When a Ga atom (bonded to 4 O; 3.84 Å from the defect) at an O vacancy holding two H (charge +2; as one H on metal and a hydroxyl; the missing O was bonded to 2 Ga; nearest metals Ga at 1.8 Å, Ga at 2.0 Å, Ga at 2.7 Å, In at 3.3 Å and In at 3.5 Å) in indium gallium oxide (amorphous, 1 In per 2 Ga) is calculated with LAK on r2SCAN geometries (remark: such values missed their lab check; a learned potential made the glass), the C_Q (e²qQ/h) of ⁷¹Ga is 20.0 MHz.

When a Ga atom (bonded to 4 O at 1.82 to 1.93 Å) in amorphous form of Ga2O3 (defect-free, quenched sample 6) is calculated with LAK on r2SCAN geometries (remark: such values missed their lab check; a learned potential made the glass), the C_Q (e²qQ/h) of ⁷¹Ga is -19.8 MHz.

We ran r2SCAN meta-GGA on a Ga atom (bonded to 4 O; 3.35 Å from the defect) at an O vacancy with one H 2.1 Å away (charge -1; as H on metal; the missing O was bonded to 2 In, 1 Ga and 1 Zn; the metals nearest to the vacant site are In at 1.3 Å, In at 2.1 Å, Ga at 2.3 Å, Zn at 2.7 Å and Ga at 3.4 Å) in amorphous InGaZnO4 quenched at 3 K/ps (remark: such values missed their lab check; a learned potential made the glass; metals trap two of the electrons, and in HSE06 such forms are almost never as stable as charge +1) and found that its C_Q (e²qQ/h) of ⁷¹Ga is -21.0 MHz and its electric field gradient asymmetry parameter is 0.72.

We ran HSE06 on r2SCAN geometries on a Ga atom (bonded to 4 O; 3.87 Å from the defect) at interstitial H (charge -1; as H on metal; nearest metals Zn at 1.6 Å, Zn at 1.8 Å, Ga at 3.2 Å, Ga at 3.4 Å and Zn at 3.5 Å) in amorphous Ga-Zn oxide (Ga:Zn = 1:2) (remark: such values missed their lab check; a learned potential made the glass; usually not the lowest form at this charge; includes a lasting rearrangement of the glass) and found that its C_Q (e²qQ/h) of ⁷¹Ga is 14.7 MHz.

When a Ga atom (bonded to 5 O; to 4 O without the defect; 2.63 Å from the defect) at interstitial H (charge +1; as a hydroxyl; nearest metals Ga at 2.5 Å, Ga at 2.6 Å, In at 2.8 Å, Ga at 2.8 Å and Ga at 2.8 Å) in indium gallium oxide (amorphous, 1 In per 5 Ga) is calculated with r2SCAN meta-GGA (remark: such values missed their lab check; a learned potential made the glass; includes a lasting rearrangement of the glass), the C_Q (e²qQ/h) of ⁷¹Ga is 26.0 MHz and the electric field gradient asymmetry parameter is 0.50.

When a Ga atom (bonded to 4 O; 3.38 Å from the defect) at an O vacancy holding two H (charge +2; as one H on metal and a hydroxyl; the missing O was bonded to 2 Ga and 1 Zn; nearest metals Ga at 1.8 Å, Ga at 2.1 Å, Zn at 2.5 Å, Ga at 2.9 Å and Ga at 3.1 Å) in gallium zinc oxide (amorphous, 5 Ga per 1 Zn) is calculated with r2SCAN meta-GGA (remark: such values missed their lab check; a learned potential made the glass; the sign means little, as η is near 1), the C_Q (e²qQ/h) of ⁷¹Ga is -29.7 MHz and the electric field gradient asymmetry parameter is 0.92.

When a Ga atom (bonded to 4 O; 3.64 Å from the defect) at interstitial H (charge -1; as a hydroxyl; nearest metals Ga at 2.2 Å, Ga at 2.2 Å, Zn at 2.4 Å, Ga at 2.9 Å and Ga at 3.1 Å) in gallium zinc oxide (amorphous, 2 Ga per 1 Zn) is calculated with r2SCAN meta-GGA (remark: such values missed their lab check; a learned potential made the glass; metals trap two of the electrons), the C_Q (e²qQ/h) of ⁷¹Ga is 19.6 MHz and the electric field gradient asymmetry parameter is 0.17.

We ran LAK on r2SCAN geometries on a Ga atom (with a share of the trapped electrons; neighbours O at 1.90, 1.97 and 2.02 Å; nearest metal In at 3.17 Å; 1.74 Å from the defect) at an O vacancy (charge 0; the missing O was bonded to 1 In and 2 Ga; nearest metals Ga at 1.7 Å, Ga at 2.0 Å, In at 2.4 Å, In at 2.9 Å and Ga at 3.7 Å) in indium gallium oxide (amorphous, 2 In per 1 Ga) (remark: such values missed their lab check; a learned potential made the glass; it may ionize in a larger cell) and found that its C_Q (e²qQ/h) of ⁷¹Ga is -18.0 MHz and its electric field gradient asymmetry parameter is 0.73.

When a Ga atom (bonded to 4 O; 3.80 Å from the defect) at interstitial H (charge -1; as H on metal; nearest metals Ga at 1.6 Å, Ga at 2.5 Å, Zn at 2.7 Å, Ga at 2.8 Å and Zn at 3.0 Å) in gallium zinc oxide (amorphous, 1 Ga per 1 Zn) is calculated with r2SCAN meta-GGA (remark: such values missed their lab check; a learned potential made the glass; usually not the lowest form at this charge; includes a lasting rearrangement of the glass), the C_Q (e²qQ/h) of ⁷¹Ga is 14.9 MHz and the electric field gradient asymmetry parameter is 0.81.

We ran HSE06 on r2SCAN geometries on a Ga atom (neighbours O at 1.80, 1.84 and 1.92 Å; H at 1.59 Å; nearest metal Ga at 2.79 Å; 1.59 Å from the defect) at an O vacancy holding one H (charge -1; as H on metal; the missing O was bonded to 1 In and 2 Ga; nearest metals Ga at 1.9 Å, In at 2.0 Å, Ga at 2.5 Å, Zn at 2.7 Å and In at 3.1 Å) in amorphous 1:2:1 indium-gallium-zinc oxide (remark: such values missed their lab check; a learned potential made the glass; metals trap two of the electrons, and in HSE06 such forms are almost never as stable as charge +1; includes a lasting rearrangement of the glass) and found that its C_Q (e²qQ/h) of ⁷¹Ga is 22.6 MHz and its electric field gradient asymmetry parameter is 0.55.

We ran r2SCAN with semicore states on a Ga atom (bonded to 4 O at 1.81 to 1.95 Å) in amorphous 2:3:1 indium-gallium-zinc oxide (defect-free, quenched sample 7) (remark: such values missed their lab check; a learned potential made the glass) and found that its C_Q (e²qQ/h) of ⁷¹Ga is -29.1 MHz.

We ran LAK on r2SCAN geometries on a Ga atom (bonded to 4 O; 2.25 Å from the defect) at interstitial H (charge -1; as a hydroxyl; nearest metals Ga at 2.3 Å, In at 2.6 Å, In at 2.8 Å, In at 2.8 Å and Ga at 3.0 Å) in amorphous In-Ga-Zn oxide (In:Ga:Zn = 3:1:2) (remark: such values missed their lab check; a learned potential made the glass; it may ionize in a larger cell; metals trap two of the electrons, and in HSE06 such forms are almost never as stable as charge +1) and found that its C_Q (e²qQ/h) of ⁷¹Ga is -16.4 MHz.

When a Ga atom (bonded to 4 O; 3.58 Å from the defect) at interstitial H (charge -1; as a hydroxyl; nearest metals Zn at 2.6 Å, Zn at 2.7 Å, In at 2.7 Å, Ga at 3.0 Å and Zn at 3.2 Å) in amorphous 2:1:2 indium-gallium-zinc oxide is calculated with r2SCAN meta-GGA (remark: such values missed their lab check; a learned potential made the glass; it may ionize in a larger cell; metals trap two of the electrons, and in HSE06 such forms are almost never as stable as charge +1; includes a lasting rearrangement of the glass), the C_Q (e²qQ/h) of ⁷¹Ga is 7.6 MHz and the electric field gradient asymmetry parameter is 0.58.

We ran LAK on r2SCAN geometries on a Ga atom (bonded to 4 O; 2.42 Å from the defect) at interstitial H (charge -1; as a hydroxyl; nearest metals Zn at 2.4 Å, Ga at 2.4 Å, Zn at 2.4 Å, Zn at 2.7 Å and Ga at 3.1 Å) in amorphous 2:1:3 indium-gallium-zinc oxide (remark: such values missed their lab check; a learned potential made the glass; it may ionize in a larger cell; metals trap two of the electrons, and in HSE06 such forms are almost never as stable as charge +1) and found that its C_Q (e²qQ/h) of ⁷¹Ga is 24.6 MHz.

When a Ga atom (bonded to 5 O at 1.92 to 1.95 Å) in amorphous 3:2:1 indium-gallium-zinc oxide (defect-free, quenched sample 3) is calculated with LAK on r2SCAN geometries (remark: such values missed their lab check; a learned potential made the glass), the C_Q (e²qQ/h) of ⁷¹Ga is 12.9 MHz.

When a Ga atom (bonded to 4 O; 3.88 Å from the defect) at an O vacancy with one H 2.6 Å away (charge -1; as H on metal; the missing O was bonded to 2 In and 2 Zn; the metals nearest to the vacant site are In at 1.6 Å, In at 1.9 Å, Zn at 2.6 Å, Zn at 2.7 Å and Zn at 2.9 Å) in amorphous 5:1:6 indium-gallium-zinc oxide is calculated with r2SCAN meta-GGA (remark: such values missed their lab check; a learned potential made the glass; it may ionize in a larger cell; metals trap two of the electrons, and in HSE06 such forms are almost never as stable as charge +1), the C_Q (e²qQ/h) of ⁷¹Ga is 20.5 MHz and the electric field gradient asymmetry parameter is 0.75.

When a Ga atom (with a share of the trapped electrons; neighbours O at 1.88, 1.92 and 2.06 Å; nearest metal Ga at 2.47 Å; 1.7 Å from the defect) at an O vacancy holding one H (charge -1; as H on metal; the missing O was bonded to 2 Ga and 1 Zn; nearest metals Ga at 1.3 Å, Ga at 1.7 Å, Zn at 2.1 Å, Ga at 3.0 Å and Ga at 3.5 Å) in amorphous 1:4:1 indium-gallium-zinc oxide is calculated with LAK on r2SCAN geometries (remark: such values missed their lab check; a learned potential made the glass; metals trap two of the electrons, and in HSE06 such forms are almost never as stable as charge +1), the C_Q (e²qQ/h) of ⁷¹Ga is -32.5 MHz and the electric field gradient asymmetry parameter is 0.65.

When a Ga atom (bonded to 4 O; 2.71 Å from the defect) at an O vacancy with one H 3.7 Å away (charge -1; as H on metal; the missing O was bonded to 1 In, 1 Ga and 2 Zn; the metals nearest to the vacant site are Zn at 1.6 Å, In at 2.0 Å, In at 2.2 Å, Zn at 2.3 Å and Ga at 3.0 Å) in amorphous In-Ga-Zn oxide (In:Ga:Zn = 4:2:3) is calculated with r2SCAN meta-GGA (remark: such values missed their lab check; a learned potential made the glass; it may ionize in a larger cell; metals trap two of the electrons, and in HSE06 such forms are almost never as stable as charge +1), the C_Q (e²qQ/h) of ⁷¹Ga is 20.3 MHz and the electric field gradient asymmetry parameter is 0.82.